Simulation summary

an O vacancy near the interface of GeO2 on Ge(001), 4.8 Å into the amorphous GeO2 from interface 1, at a site bonded to 2 Ge by HISS (remark: one site in one model; the same calculation in HSE06 missed its lab check) → effective correlation energy U (charge 0) 1.84 eV